Ag4CuPd5 (space group Amm2) by SevenNet-0 (machine-learned potential) → enthalpy of formation 0.0 eV per atom
Cu2CdGeS3Te (space group Cm), Cl substituting for S (site 1 of 2), 1 in 12 by PET-OMat-S (machine-learned potential) → substitutional energy -0.2 eV
Ba3Sc2Bi4 (space group C2/m) by PET-OMat-S (machine-learned potential) → G_VRH 11.47 GPa, isotropic Young's modulus in the Voigt–Reuss–Hill (VRH) scheme 29.23 GPa, ν_H 0.274, longitudinal wave velocity of the polycrystalline aggregate 2.452 km/s, transverse wave speed c_T in a polycrystalline solid 1.368 km/s, θ_D from the mean sound velocity 132.3 K
Ca3Mg2Ag (space group P4/mmm) by r²SCAN → DOS near E_F (about ±0.4 eV) 0.731 states/eV per atom
Ag6Al (space group R-3) by PET-OMat-S (machine-learned potential) → enthalpy of formation 0.0 eV per atom
TaNb2WC4(11-20) surface (space group R3m), 7.8 Å film by r2SCAN+SOC → vacuum work function 4.0 eV
ordered TaWS1.5Se2.5 (space group P3m1), neutral Se on the W site (site 1 of 2), 48-atom cell, from the pure elements by r2SCAN+SOC (remark: doubtful: it includes the strain energy of another functional's geometry) → defect formation enthalpy ΔH_f 5.1 eV
Ta10W (space group C2/m), (001) surface, 6.2 Å film by r²SCAN → vacuum work function 3.8 eV
La5CSe4 (space group I4), S substituting for Se, 1 in 12 by r²SCAN → substitutional energy -0.4 eV
AgIBr2 (space group C2/m) by r2SCAN+D4 → atomic volume 31 A^3/atom
SrSnF6 (space group R-3), neutral Sr-site vacancy, 32-atom cell by r2SCAN+rVV10 → total magnetization of the cell 2 μ_B, largest single-site spin moment (m_max) 0.266 μ_B
Ba2Ag, (100)-oriented slab, about 12 Å thick by TM → vacuum work function 2.7 eV
Zr5CuSb3 (space group P63/mcm), Li substituting for Cu, 1 in 4 by HISS → DOS near E_F (about ±0.4 eV) 0.452 states/eV per atom
alpha-Zr2N2S, P substituting for N, 1 in 12 by r²SCAN → cell parameter a 3.675 Å, cell length c 6.485 Å, mean distance between the dopant and its 4 nearest neighbours 2.437 Å, atomic volume change ΔΩ/Ω_0 3.875 %
NaTi5Se8 (space group C2/m), neutral native Se interstitial, 28-atom cell by HSEsol → DOS near E_F (about ±0.4 eV) 0.374 states/eV per atom
ordered InTe0.375Se0.5S0.125 (space group P3m1), Br substituting for Se (site 3 of 4), 1 in 12 by rVV10 (remark: doubtful: the moment doesn't fit the electron count, so bands are partly filled on this k-mesh) → total magnetization of the cell 0.712 μ_B, largest single-site spin moment (m_max) 0.064 μ_B
YSc2N3 (space group Pmmn), C substituting for N (next to 4 Sc and 2 Y), 4.17% C by GGA-PBEsol (remark: doubtful: the moment doesn't fit the electron count, so bands are partly filled on this k-mesh) → total magnetization of the cell 0.629 μ_B, largest single-site spin moment (m_max) 0.191 μ_B
In3Ga3P2Sb4 (space group Cm) by DFT-LDA → DOS near E_F (about ±0.4 eV) 0.125 states/eV per atom
B19 TiAu(100) surface, 9.2 Å film by r²SCAN → DOS near E_F (about ±0.2 eV) 0.818 states/eV per atom, spin polarization near E_F 23.55 %, largest single-site spin moment (m_max) 1.222 μ_B
VRuNi2Si5 (space group Imm2) by GGA-PBEsol → atomic volume 14 A^3/atom
CoO(11-20) surface (space group P63mc), 8.6 Å film by BEEF-vdW (remark: not the ground state) → vacuum work function 5.4 eV [experiment: CoO (Fm-3m): work function 4.6 eV (photoemission spectroscopy)]
TaW3B4 (space group Cm) by RPA@r2SCAN → enthalpy of formation -0.5 eV per atom
La2PdAs(001) surface (space group Cmcm), 8.7 Å film by HSE → DOS near E_F (about ±0.2 eV) 0.670 states/eV per atom
BaSe2S(100) surface (space group P-421m), 3.5 Å film by PBEsol+D3(BJ) → E_vac − E_VBM 4.2 eV